Q: What does PBEsol on r²SCAN geometries give for an extra Ag atom in amorphous sp²-bonded BN (charge -1, Fermi level at mid-gap, mean over cells' lowest sites) (remark: not checked against measurements; the glass is a bond-switching model; the guest binds to a flaw of the glass in some cells; the glass settled further in some cells; charge or spin leaves the guest in some cells)?
A: The insertion energy relative to bulk Ag is 2.09 eV and the incorporation energy relative to an isolated Ag atom is -1.00 eV.

Task: estimate the PBE0-D3(BJ)/SMD//B3LYP-D4 result for acidic Si-O hydrolysis of Si(OH)3-OSn(OH)3 (Sn silicate cluster) with H3O⁺(aq) (3 additional explicit H₂O, etchant at 1 mol L⁻¹, alternative pathway (associative) rather than the lowest found) (remark: this method missed its lab check; the metal has fewer neighbors than in many solids, so may react far more easily than its film; the metal may hold too few waters; forms with a further bridge, which can be much lower, were left out).
Answer: Gibbs free energy barrier at 25 °C (largest rise from the reactants or any preceding minimum) 65.1 kJ/mol

Task: estimate the DFT-r2SCAN result for an O atom (bonded to 2 In and 2 Zn; 3.24 Å from the defect) at interstitial H (charge +1; as a hydroxyl; nearest metals Zn at 2.3 Å, Zn at 2.5 Å, Zn at 2.8 Å, Ga at 3.1 Å and Zn at 3.1 Å) in amorphous 3:1:2 indium-gallium-zinc oxide (remark: not checked against measurements; a learned potential made the glass; without the cell's charged background, about 0.2 eV higher per unit of positive charge; with the core hole its sign may differ).
Answer: initial-state ΔBE(O 1s) vs. the O mean in the defect-free film -0.26 eV and initial-state ΔBE(O 1s) vs. the same atom without the defect -0.31 eV

Task: estimate the DFT-HSE06 result for Ti_Mg-Ga_Mg in periclase (magnesium monoxide) (charge -1, spin 1, about C2v symmetry, nucleus: O with 5 Mg at 2.03 to 2.11 Å and 1 Ti at 2.20 Å, 2.2 Å from the atom with the most spin, mean of 2 alike).
Answer: isotropic hyperfine parameter a for ¹⁷O 0.65 MHz, ¹⁷O anisotropic hfi parameter (A∥ − a)/2 1.87 MHz, eQV_zz/h at the ¹⁷O nucleus -0.44 MHz, nuclear quadrupole coupling asymmetry η 0.88, site spin magnetisation (Voronoi-cell integration) 0.058 electrons and PAW-sphere p spin population of the atom 0.017 electrons

Q: What does LAK on r²SCAN geometries give for a Ga atom (bonded to 4 O; 3.74 Å from the defect) at interstitial H (charge +1; as a hydroxyl; nearest metals Zn at 2.4 Å, Zn at 2.4 Å, Zn at 2.6 Å, Ga at 2.8 Å and Zn at 2.8 Å) in amorphous 1:3:6 indium-gallium-zinc oxide (remark: such values missed their lab check; a learned potential made the glass; includes a lasting rearrangement of the glass)?
A: The ⁷¹Ga quadrupole coupling constant (C_Q) is -11.6 MHz.

Task: estimate the LAK on r²SCAN geometries result for an O atom (bonded to 1 In and 2 Ga; to 1 In, 2 Ga and 1 Zn without the defect; 2.75 Å from the defect) at an O vacancy holding one H (charge -1; as H on metal; the missing O was bonded to 1 In, 1 Ga and 1 Zn; nearest metals Zn at 1.7 Å, In at 1.9 Å, Ga at 2.3 Å, Ga at 2.6 Å and Ga at 3.1 Å) in a-InGaZnO4 (remark: such values missed their lab check; a learned potential made the glass; it may ionize in a larger cell; metals trap two of the electrons, and in HSE06 such forms are almost never as stable as charge +1).
Answer: NQCC C_Q for ¹⁷O 4.48 MHz

Q: What does DFT-r2SCAN give for Be_C-As_C in cubic diamond (carbon) (ground-state configuration in each charge state)?
A: The Ω_rel for q = -1 with EF at the valence-band maximum is 14.1 Å3, the relaxation volume in charge state -1 with the Fermi level at the conduction band minimum is 13.3 Å3, the formation energy shift per percent of tensile biaxial (001) strain, q = -1, at EF = EV is -709 meV/%, the rate of change of the formation energy with uniaxial-stress tensile strain along [110], q = -1, Fermi energy at the valence band edge, lowest value over orientations is -370 meV/% and the strain coefficient of the formation energy (tension positive) for uniaxial loading along [110] with free lateral relaxation, most positive over orientations, charge -1, Fermi level at EV is -330 meV/%.

Q: What does ωB97M-V//ωB97X-D3(BJ) give for the gas-phase dissociative electron attachment e⁻ + SeCl(NEt2) → SeCl⁻ + NEt2 (remark: not checked against measurements)?
A: The minimum energy thermochemically required for the reaction at 0 K is -0.12 eV.

Task: estimate the RPBE//r²SCAN+rVV10 result for the reaction N-H* + Ta(NtBu)(NEtMe)3 → N-Ta(NtBu)(NEtMe)2* + HNEtMe (first ligand exchange) on θ-TaN(0001) terminated by a full layer of NH at the sites of the next N layer (slab model with a 0.89 nm² lateral cell) (remark: not checked against measurements; its electronic state is in doubt).
Answer: adsorption energy of the reactant before it reacts (negative values mean binding) 0.87 eV, reaction energy from separated reactants to separated products 1.89 eV, energy of the separated products relative to the separated reactants, at the best site found 0.91 eV and reaction energy excluding product desorption (separated reactants to adsorbed products) 3.34 eV

Q: What does DFT-PBEsol give for the band of the Si-O stretch of OH bonded to Si (mixed with the bend of OH bonded to Si; motion of the slab's own bonds; 6 modes per cell) at the reacting site before the step O-H* + SiMe3(OMe) → O-SiMe2(OMe)* + CH4 on Q³ α-cristobalite SiO2(101) surface (4.9 SiOH nm⁻²) (computational cell 1.6 nm² in area) (remark: not checked against measurements; rough, from few k-points)?
A: The integrated IR absorption intensity per cell, summed over both in-plane polarisations is 790 km/mol.

Q: What does TASK give for N3≡Ga• + SH near the polar-face Si3N4/GaN interface (0.6 Å deep in GaN, interface 1, Ga-face (0001) GaN/Si3N4) (remark: one site in one model; shallow levels aren't counted; a lower structure may be missing; the passivant also bonds to other atoms; a nearby site is lower; a lower state of another sort isn't counted; its depth differs with its charge)?
A: The stable defect charge at EF − EV = 0, with EV that of GaN is 2 e and the thermodynamically stable charge state at EF = E_CBM in GaN is 0.00 e.

Q: What does r²SCAN + Kubo-Greenwood on PBEsol geometries give for randomly placed In atoms on Cu sites in Cu (Fm-3m) (25.0 per 100 lattice sites, atoms at rest, averaged over directions) (remark: the lattice partly rebuilt itself on relaxing; a cell changed shape, which a film might not allow)?
A: The residual resistivity ρ0 is 22.9 uOhm cm and the concentration-normalised residual resistivity of the defects is 0.92 μΩ cm per % of sites.

Q: What does PBEsol ΔSCF on r²SCAN+rVV10 geometries give for a C atom (bonded to 3 H and C) of intact adsorbed EtSH on adsorbate-free Pt(111) (adsorbate coverage of 0.94 per nm²) (remark: its lab check passed, but had no case like this)?
A: The C 1s core-level binding energy relative to EF (calibrated against one experimental peak) is 284.29 eV.

Task: estimate the harmonic transition-state theory on rev-vdW-DF2 result for CH3NC(CH3)NC* → CH2NC(CH3)NC* + H* on Co(0001) (remark: this method missed its lab check on barriers).
Answer: log10 of the rate constant of the forward reaction in s⁻¹ at 200 °C 5.8, log10 of the rate constant of the forward reaction in s⁻¹ at 300 °C 7.0, log10 of the rate constant of the forward reaction in s⁻¹ at 400 °C 7.8 and base-10 logarithm of the per-site reverse rate constant in s⁻¹ at 300 °C and unit coverages 6.7

Task: estimate the LAK on r²SCAN geometries result for an O atom (bonded to 2 In and 1 Ga; 3.35 Å from the defect) at an O vacancy holding one H (charge +1; as H on metal; the missing O was bonded to 1 In and 2 Ga; nearest metals Ga at 1.7 Å, Ga at 2.1 Å, In at 2.5 Å, Ga at 3.0 Å and Zn at 3.6 Å) in amorphous 3:2:1 indium-gallium-zinc oxide (remark: such values missed their lab check; a learned potential made the glass).
Answer: NQCC C_Q for ¹⁷O 5.33 MHz

Task: estimate the r²SCAN+rVV10 result for the band of the wag of SiH2 bonded to Cl and Ge (one mode per cell) at the reacting site after the step SiH3Cl(g) → SiH2Cl* + H* (at neighbouring atoms of two dimers in one row (bare Si and bare Ge)) on clean 2×1-reconstructed Si(001) surface (computational cell 2.4 nm² in area) (remark: the product may have lower forms).
Answer: ω_harm 788 cm⁻¹ and harmonic frequency with H replaced by D 592 cm⁻¹

Task: estimate the HSE06 on r²SCAN geometries result for an O atom (bonded to 3 Ga and 1 Zn at 1.86 to 2.20 Å) in non-crystalline Ga-Zn oxide of metal composition Ga:Zn = 5:1 (quenched structure 3, no defects) (remark: such values missed their lab check; a learned potential made the glass).
Answer: NQCC C_Q for ¹⁷O 3.43 MHz

Q: What does r²SCAN+rVV10 give for SrZrO3 in the perovskite structure with 1 vacant Zr site and 2 vacant O sites for every 8 formula units (lowest-energy configuration found, zero stress, space group P1, pseudocubic axes with a ≤ b ≤ c) (remark: not checked against measurements; the perovskite cell is partly reconstructed; an anion lies between two sites, so this means little; includes local shifts around the defects)?
A: The mean polar off-centring of zirconium along the a axis is 0.048 Å, the b component of the average Zr polar displacement is 0.305 Å, the c component of the average Zr polar displacement is 0.082 Å and the ionic polarization calculated from formal charges is 52.1 μC/cm².

Task: estimate the RPBE//rev-vdW-DF2 result for CH3OH* dissociation to CH3* + OH* on Ru(10-15) with 0.6 p-cymene/nm² preadsorbed (1.69 nm² cell, cymene: p-cymene) (remark: not checked against measurements; the search may have missed a lower arrangement of the layer).
Answer: ΔEr (each adsorbed species calculated separately) -1.19 eV

Q: What does HSE06 on r²SCAN geometries give for an O atom (bonded to 1 In and 3 Ga; 3.41 Å from the defect) at interstitial H (charge +1; as a hydroxyl; nearest metals Ga at 2.2 Å, Ga at 2.4 Å, Ga at 2.7 Å, Ga at 2.7 Å and Ga at 2.8 Å) in non-crystalline In-Ga oxide of metal composition In:Ga = 1:2 (remark: such values missed their lab check; a learned potential made the glass; includes a lasting rearrangement of the glass)?
A: The NQCC C_Q for ¹⁷O is 3.06 MHz.

Task: estimate the rev-vdW-DF2 on r²SCAN+rVV10 geometries result for the reaction Ge-O + HBr → Ge-Br + H-O of one molecule with one Ge-O bond in GeO2 (amorphous) (one site chosen for a low-lying TS, d(Ge–O) = 1.74 Å, ∠Ge–O–Ge = 131°, 4 O on the attacked Ge, 2 Ge on the leaving O) (remark: barely checked against measurements; a learned potential made the glass; probably about 0.2 eV too low, to judge by coupled cluster on molecules; the attacked bond doesn't fully break; a higher saddle may lie on the way).
Answer: energy of the activated complex relative to the free gas and the bare glass -0.03 eV and reaction barrier measured from the molecule's most stable state beside the bond 0.15 eV

Task: estimate the HSE06 on r²SCAN geometries result for an In atom (bonded to 5 O; 3.35 Å from the defect) at an O vacancy (charge 0; the missing O was bonded to 2 In and 1 Ga; nearest metals In at 1.4 Å, Ga at 1.8 Å, In at 2.9 Å, In at 3.3 Å and Zn at 3.5 Å) in amorphous 3:1:1 indium-gallium-zinc oxide (remark: such values missed their lab check, which had only other elements; a learned potential made the glass; includes a lasting rearrangement of the glass).
Answer: ¹¹⁵In quadrupolar coupling constant C_Q 143 MHz

Task: estimate the r²SCAN+rVV10 result for a wurtzite Al0.67Sc0.33N(0001) capacitor with short-circuited Mo(110) electrodes (8 cation planes thick, ordered alloy with zigzag chains of the rarer cation, bcc Mo strained to fit the film, single domain, with Y in place of all the outermost cations at its top interface, polarized away from the top interface, planes counted from the interface that the polarization points away from) (remark: not checked against measurements).
Answer: N(EF) in cation plane 1 0.58 per eV per cation, N(EF) in cation plane 2 0.10 per eV per cation, N(EF) in cation plane 3 0.013 per eV per cation, N(EF) in cation plane 4 0.0022 per eV per cation, N(EF) in cation plane 5 0.00054 per eV per cation and N(EF) in cation plane 6 0.0015 per eV per cation

Q: What does DFT-r2SCAN give for an O atom (neighbours In at 2.16 Å (which has 5 O), In at 2.30 Å (6 O), In at 2.30 Å (4 O), In at 2.40 Å (5 O), In at 2.48 Å (5 O); 2.68 Å from the defect) at an O vacancy holding one H (charge 0; as H on metal; the missing O was bonded to 2 In and 1 Ga; nearest metals Ga at 2.1 Å, In at 2.4 Å, In at 2.8 Å, In at 3.2 Å and In at 3.5 Å) in amorphous 10:1:1 indium-gallium-zinc oxide (remark: a learned potential made the glass; it may ionize in a larger cell; this form is never the stable one in HSE06)?
A: The s contribution to the local spin moment in the PAW sphere is 0.006 electrons and the atomic p spin population (PAW sphere) is 0.041 electrons.